Q: What does RPA@r2SCAN give for KNaTaNbO6 in Pmmm (remark: doubtful: the cell and its end members may not have kept one structure)?
A: The E_mix (ref. KNaNb2O6 and KNaTa2O6, both P4/mmm) is 4.146 meV per atom.